Simulation summary

cubic TiNiSb (space group F-43m) by rSCAN => density of states within about 0.2 eV of the Fermi level 0.985 states/eV per atom, mean Fermi velocity 2.659 10⁵ m/s
tetragonal WSiC2 (space group P-4m2), lattice parameters set to TiSiC2 values by r²SCAN => density of states within about 0.2 eV of the Fermi level 0.432 states/eV per atom
tetragonal NaSn (space group P4/mmm) by r²SCAN (remark: doubtful: the k-mesh, or the interpolation on it, may be too coarse) => density of states within about 0.2 eV of the Fermi level 0.422 states/eV per atom
Nb2InC MAX phase by WC => density of states within about 0.2 eV of the Fermi level 0.438 states/eV per atom